DFT results

## ordered BaSe0.5Te0.5 (space group P4/mmm), (110) face, 10.1 Å thick
TASK results
electron affinity: 1.14 eV